First-principles data

Formula	Space group	Method	Result
Gd2GeAt2	P-3m1	r²SCAN+rVV10	mean Bader basin volume V_Bader of Gd 19.3 Å3; mean Bader basin volume V_Bader of Ge 35.5 Å3; mean Bader basin volume V_Bader of At 49.7 Å3
niobium disulfide	R-3m	r²SCAN+rVV10	ε″ (interband, 3 eV) 2.3; ε″ (interband, 5 eV) 9.8
Sc3Mg4Au4	Immm	r²SCAN	ε″ (interband, 0.5 eV) 79; ε″ (interband, 0.75 eV) 62; ε″ (interband, 1 eV) 46; ε″ (interband, 1.25 eV) 29; ε″ (interband, 1.5 eV) 21; ε″ (interband, 2 eV) 14
CsHgAl2Cl8	R-3	r²SCAN+rVV10	volume magnetization μ_0M 0.034 T
Rh4PdBe5	P4/mmm	r²SCAN	color coordinate L* 77; redness (a*) 7; CIELAB yellow-blue coordinate b* 7; chroma (C*_ab) 10
Ba6AuGa2N	P21/c	r²SCAN	abs(m_spin) on Ga (SOC) 0.44 Bohr magnetons; net spin magnetic moment including spin–orbit interaction 2.00 μB per formula unit
Ca2OsH6	Fm-3m	r²SCAN	valence-band separation E_v1 − E_v2 0.00 eV
MnScSe3	C2/m	r²SCAN	E(VB) − E(VB−1) in the spin channel of the valence-band maximum 0.12 eV
KLiUBr6	P-31c	r²SCAN+U	effective density of states for holes at T = 300 K 1.1e+21 cm⁻³; E(VB) − E(VB−1) in the spin channel of the valence-band maximum 0.00 eV; energy separation between the spin-up and spin-down valence-band maxima 0.84 eV
Sr2Pt4InAs3	P-4m2	r²SCAN	hyperbolic bandwidth 0.00 eV; interband ε_2 averaged over 800–2500 nm 30
MgTi2CrIr2Al2	P-4m2	r²SCAN	Fermi-level density of states g(E_F) in the presence of SOC 0.20 per eV per atom; spin-orbit-corrected cohesive energy E_coh 5.00 eV atom⁻¹
Fr2Bi2O5	P1	HSE06	calculated electronic band gap 3.12 eV
CaLaIn2	P4/mmm	r²SCAN	La 5d PDOS per atom integrated over occupied states 2.3; occupied La 5d band center relative to the Fermi level -1.87 eV; La 4f PDOS per atom integrated over occupied states 0.1; occupied La 4f band center relative to the Fermi level -0.92 eV; In 5s PDOS per atom integrated over occupied states 1.4; occupied In 5s band center relative to the Fermi level -5.34 eV
chromium vanadate	P21	r²SCAN+U	stiffness matrix element C46 4.0 GPa
Li3MnRuO6	C2	HSE06	calculated E_g^dir 3.06 eV
Fr2Cl13	P-1	r²SCAN+rVV10	formation energy from the elements -0.71 eV atom⁻¹